Computed values

Calculations on Ti$_2$Cu$_2$Gd$_2$Ba$_2$O$_{11}$ (space group Pmc2$_1$, orthorhombic) with r2SCAN+U, with HSE06's ε∞ yield a highest vibration at Γ, with the longitudinal shift of 774 cm⁻¹ and a largest principal refractive index of 2.25.
Calculations on V$_3$CrCa$_4$O$_{12}$ (space group P$\bar{1}$, triclinic) with r2SCAN+U, with HSE06's ε∞ yield a highest vibration at Γ, with the longitudinal shift of 817 cm⁻¹ and a largest principal refractive index of 2.48.